formula  symmetry  theory  result
Pd<sub>3</sub>Ni<sub>8</sub>Fe  Pm, No. 6  DFT (r2SCAN)  EFG tensor eigenvalue V<sub>zz</sub> for Fe 1.47 ×10²¹ V/m²; EFG asymmetry parameter η at the Fe site 0.83
Ru<sub>4</sub>Ca<sub>3</sub>Si<sub>4</sub>  I-43m, No. 217  DFT (r2SCAN)  EFG tensor eigenvalue V<sub>zz</sub> for Ca -6.26 ×10²¹ V/m²; EFG asymmetry parameter η at the Ca site 0.00; absolute value of the nuclear quadrupole coupling constant of calcium 6.18 MHz; highest-frequency Ca NQR line 1.32 MHz; EFG tensor eigenvalue V<sub>zz</sub> for Ru -5.34 ×10²¹ V/m²; EFG asymmetry parameter η at the Ru site 0.00
CeTl<sub>3</sub>F<sub>7</sub>  Cm, No. 8  DFT (r2SCAN)  EFG tensor eigenvalue V<sub>zz</sub> for Ce 2.56 ×10²¹ V/m²; EFG asymmetry parameter η at the Ce site 0.67
Ti4Ir3Cu  Fmmm  DFT (r2SCAN)  average partial charge on titanium by Bader partitioning 1.48 e; average partial charge on iridium by Bader partitioning -1.79 e; average partial charge on copper by Bader partitioning -0.54 e
LuCuGa2  Cmcm  DFT (r2SCAN)  D(E<sub>F</sub>) 0.35 per eV per atom
C8H10N4NiO6S2  P-1  r2SCAN+rVV10  d<sub>NN</sub>(O–H) 0.98 Å; d<sub>NN</sub>(N–H) 1.03 Å; d<sub>NN</sub>(C–H) 1.08 Å; d<sub>NN</sub>(C–O) 1.27 Å; d<sub>NN</sub>(C–N) 1.34 Å; d<sub>NN</sub>(C–S) 1.69 Å
Fe<sub>9</sub>Nb<sub>2</sub>Hf  R-3m, No. 166  DFT (r2SCAN)  d ln M/d ln V 1.13; bulk modulus −V(∂P/∂V) 168 GPa
Al<sub>3</sub>IrCa<sub>2</sub>  R-3m, No. 166  DFT (r2SCAN)  ħω_p (intraband, unscreened) 4.64 eV; lowest unscreened intraband plasma energy over electric-field directions 4.35 eV; position of the lowest plasmon resonance 14.63 eV; −ε<sub>1</sub>/ε<sub>2</sub> at 633 nm 0.71; solar absorptivity of the opaque material 36 %; T<sub>lum</sub> (film thickness 10 nm) 38 %
CoRb<sub>2</sub>Br<sub>2</sub>F<sub>2</sub>  C2/m, No. 12  r2SCAN+U+rVV10  Curie-Weiss temperature θ<sub>CW</sub> 5.7 K
CuSc<sub>6</sub>Se<sub>2</sub>  P-62m, No. 189  DFT (r2SCAN)  abs. cross section per particle volume (small sphere in water, 400–700 nm) 21 μm²/μm³; abs. cross section per particle volume (small sphere in water, 700–1350 nm) 5.9 μm²/μm³
ZnAu<sub>8</sub>Mn<sub>2</sub>  C2/m, No. 12  DFT (r2SCAN)  free-carrier plasma frequency 4.85 eV; root mean square (RMS) electron velocity on the Fermi surface 7.66 ×10⁵ m/s; figure of merit ρ<sub>0λ</sub> 16.9 ×10⁻¹⁶ Ω m²; ħω_p,min 4.24 eV; maximum plasma frequency 5.13 eV; product of resistivity and electron mean free path along the most favourable axis 15.1 ×10⁻¹⁶ Ω m²
RuMgAgF<sub>6</sub>  P-31c, No. 163  hybrid DFT (HSE06)  computed band gap 2.65 eV